DFT results

Formula  System  Method  Computed band gap [eV]
SSb4Se5  atomically thin sheet, -0.8% in-plane uniaxial strain perpendicular to the shortest lattice vector  PBE0@PBE  2.2